First-principles data

Cu4 Y3 Zn2 in C2/m, monoclinic / r2SCAN / ρλ along the worst axis 13.3 ×10⁻¹⁶ Ω m²
K4Cu3(HAsO4)2(AsO4)2 in P21/c / r2SCAN / theoretical E$_{gap}$ 1.8 eV
Co1 Mn1 Ta1 in Imma, orthorhombic / r2SCAN / d ln M/d ln V 1.91 / bulk modulus −V(∂P/∂V) 186 GPa
Al1 In2 Y2 in C2/m, monoclinic / r2SCAN / K$_0$ 67 GPa
Gd3SbO3 in C2/m / r2SCAN shifted to the HSE06 gap / refractive index at 589 nm for light polarized at 16° to b 2.92 / refractive index at 589 nm for light polarized at 22° to a 2.91 / refractive index (589 nm, 43° from c) 3.38
Ba2H3Cl in P-3m1 / r2SCAN / r2SCAN E$_g$ w/o SOC 2.56 eV
B1 C1 La2 Si1 in P2$_1$/m, monoclinic / r2SCAN / number of electrons in occupied 2p states per B atom 2.4 / centre of gravity of the occupied B 2p states with respect to the Fermi energy -4.26 eV / number of electrons in occupied 2p states per C atom 3.2 / centre of gravity of the occupied C 2p states with respect to the Fermi energy -2.71 eV
Ni2 Sc5 Y1 in Cmcm, orthorhombic / r2SCAN / average volume per atom 22 Å^3/atom
C$_{15}$H$_6$F$_4$INO in P2$_1$, monoclinic / r2SCAN+rVV10 / average partial charge on carbon by Bader partitioning 0.31 e / average partial charge on hydrogen by Bader partitioning 0.07 e / average partial charge on oxygen by Bader partitioning -1.18 e / average partial charge on nitrogen by Bader partitioning -1.33 e / average partial charge on iodine by Bader partitioning 0.19 e / average partial charge on fluorine by Bader partitioning -0.68 e
Au4 Mg1 Zr1 in C2/m, monoclinic / r2SCAN / main component V$_{zz}$ of the EFG tensor at Mg 0.41 ×10²¹ V/m² / asymmetry parameter η of the Mg EFG tensor 0.93 / absolute value of the nuclear quadrupole coupling constant of magnesium 1.95 MHz / highest-frequency Mg NQR line 0.522 MHz / main component V$_{zz}$ of the EFG tensor at Zr 3.26 ×10²¹ V/m² / asymmetry parameter η of the Zr EFG tensor 0.60
Au1 Si2 Y2 in P4/mbm, tetragonal / r2SCAN / average volume per atom 20 Å^3/atom
AcTi4S8 in R-3m / r2SCAN / magnetic moment 0.0 μB per atom